Computed values

With transition-state theory on RPBE with PBEsol's prefactor, we obtain for a single W adatom on Ru(10-10) (remark: the same calculation in r2SCAN+rVV10 missed its lab check on barriers; the program warned about an electronic state; the slab's magnetism may be an artefact) an adatom hop rate per path along the easy diffusion direction at 25 °C of 67000 s⁻¹, an adatom hop rate per path along the easy diffusion direction at 100 °C of 2.3e+06 s⁻¹, an adatom hop rate per path along the easy diffusion direction at 250 °C of 1.3e+08 s⁻¹ and an adatom hop rate per path along the easy diffusion direction at 400 °C of 1.2e+09 s⁻¹.